Computed values

r2SCAN meta-GGA run on Ba2Pd6AuB (barium palladium gold boride) (R-3m, No. 166) finished: bulk modulus K = 92 GPa